{"formula": "barium platinum copper antimonide (Ba2PtCuSb2)", "sg": "P-6m2", "case": "+3% biaxial strain in the (0001) plane", "xc": "MN12-SX", "density of states within about 0.2 eV of the Fermi energy [states/eV per atom]": 0.407}
{"formula": "barium gold palladium germanide (BaAuPdGe2)", "sg": "I-4m2", "xc": "DFT-r2SCAN", "density of states within about 0.2 eV of the Fermi energy [states/eV per atom]": 0.538}
{"formula": "CuTl5", "sg": "P4/mmm", "xc": "DFT-PBEsol", "density of states within about 0.2 eV of the Fermi energy [states/eV per atom]": 0.489}
{"formula": "lanthanum gallium oxide (LaGaO3)", "sg": "Imma", "xc": "DFT-PBEsol", "ΔHf [eV per atom]": -2.8}
{"formula": "AgSnGe2Te4", "sg": "P2/m", "case": "+1.5% uniaxial strain along [010]", "xc": "DFT-r2SCAN", "V/N [Å^3/atom]": 27}
{"formula": "C4H12Ge", "sg": "Pnma", "xc": "CHGNet 0.3.0+D3(BJ) (machine-learned potential)", "V/N [Å^3/atom]": 8}
{"formula": "cesium potassium gold antimonide (Cs3K2AuSb2)", "sg": "R-3m", "xc": "DFT-PBEsol", "CBM effective mass [m_e]": 0.20}
{"formula": "nickel silicide (Ni3Si)", "sg": "Pm-3m", "case": "-1% biaxial strain in the (110) plane", "xc": "DFT-r2SCAN", "volumetric mass density [g cm⁻³]": 8.255, "average nearest-neighbor distance [Å]": 2.425, "shortest Si–neighbor distance in the first coordination shell [Å]": 2.425, "d_max from Si to its first coordination shell [Å]": 2.469, "lattice strain perpendicular to the (110) planes [%]": 0.770, "experiment": "unstrained Ni3Si (cubic, Pm-3m): density = 7.87 g/cm³ (calculated from X-ray lattice constants)"}
{"formula": "SnZrS2Se2", "sg": "C2/m", "xc": "r²SCAN+D3(BJ)", "V/N [Å^3/atom]": 25}
{"formula": "LaAsO4", "sg": "I41/amd", "case": "-1% biaxial strain in the (001) plane", "xc": "DFT-HSE06", "calculated band-gap energy [eV]": 6.1}
{"formula": "quaternary Heusler MnFeCoGa", "sg": "F-43m", "case": "+1.5% biaxial strain in the (001) plane, other dimensions held", "xc": "PBEsol+DMFT", "maximum long-time d-shell magnetic moment in the paramagnetic phase [μ_B]": 3.153, "max. d-shell μ_inst [μ_B]": 3.406}
{"formula": "Ti4NbCo5 intermetallic", "sg": "P4/mmm", "xc": "DFT-r2SCAN", "remark": "doubtful", "magnetic moment per atom [μB/atom]": 0.5}
{"formula": "MoGeO4", "sg": "Pmmm", "xc": "SCAN+rVV10", "density of states within about 0.4 eV of the Fermi energy [states/eV per atom]": 0.263, "spin polarization around the Fermi energy [%]": 44.73, "maximum local spin moment [μ_B]": 1.521}
{"formula": "VSi4C5", "sg": "R3m", "xc": "DFT-PBEsol", "V/N [Å^3/atom]": 11}
{"formula": "BaMgZnGa2 intermetallic", "sg": "F222", "xc": "vdW-DF-cx", "remark": "doubtful: it includes the strain energy of another functional's geometry", "ΔHf [eV per atom]": -0.4}
{"formula": "MnRu3Ga4 intermetallic", "sg": "P4/mmm", "xc": "DFT-r2SCAN", "magnetic moment per atom [μB/atom]": 0.4}
{"formula": "NbZn2In", "sg": "P4/mmm", "xc": "DFT-PBEsol", "volumetric mass density [g cm⁻³]": 8.598, "average nearest-neighbor distance [Å]": 2.841, "lattice parameter a [Å]": 4.050, "cell length c [Å]": 3.986, "average In-site bond length (12 nearest neighbors) [Å]": 2.849}
{"formula": "SbS3", "sg": "P-1", "xc": "rVV10", "ΔHf [eV per atom]": -0.2}
{"formula": "Ca5Au2 intermetallic", "sg": "C2/c", "xc": "v2-sregTM", "density of states within about 0.4 eV of the Fermi energy [states/eV per atom]": 0.821}
{"formula": "Y3Cd2Al7 intermetallic", "sg": "R-3m", "xc": "PET-MAD-S 1.6 (machine-learned potential)", "elastic tensor component C44 [GPa]": 28.79, "ν_VRH": 0.302, "polycrystalline longitudinal sound velocity [km/s]": 5.061, "polycrystalline transverse sound velocity [km/s]": 2.696, "elastic Debye temperature θD [K]": 328.7}
{"formula": "Cu2In intermetallic", "sg": "Pnma", "xc": "DFT-PBEsol", "V/N [Å^3/atom]": 14}
{"formula": "Hf6PdGa2 intermetallic", "sg": "P-62m", "xc": "PET-OMat-S (machine-learned potential)", "V/N [Å^3/atom]": 20}
{"formula": "L12 FePd3", "case": "-2.4% uniaxial strain along [110], other dimensions held", "xc": "DFT (LDA)", "calculated band-gap energy [eV]": 0.0, "experiment": "unstrained FePd3 (Pm-3m): band gap = 0 eV (a metal, no gap)"}
{"formula": "Mn6Te5S", "sg": "R32", "xc": "SevenNet-0 (machine-learned potential)", "remark": "not the ground state", "elastic tensor component C44 [GPa]": 19.69, "ν_VRH": 0.290, "polycrystalline longitudinal sound velocity [km/s]": 3.302, "polycrystalline transverse sound velocity [km/s]": 1.797, "elastic Debye temperature θD [K]": 213.2}